Simulation summary

Q: What does DFT-PBEsol give for orthorhombic PdPt5Ag2 in Immm, #71 (ε = +1.6% along [001], all other strain components zero)?
A: The density of electronic states g(E) within roughly 0.2 eV on either side of the Fermi level is 0.965 states/eV per atom, the strain-induced change in total energy is 3.578 meV atom⁻¹ and the uniaxial stress σ (positive in tension) is 4.517 GPa.

Task: estimate the HSE12s+SOC result for trigonal W2MoSiC4 in P3m1, #156.
Answer: density of electronic states g(E) within roughly 0.2 eV on either side of the Fermi level 0.348 states/eV per atom

Q: What does DFT-r2SCAN give for cubic LiTiRhPb in F-43m, #216?
A: The static dielectric constant is 35.0.

Task: estimate the MACE-MPA-0 (machine-learned potential) result for monoclinic HgGaAsTe in Cm, #8.
Answer: V/N 29.9 Å³ per atom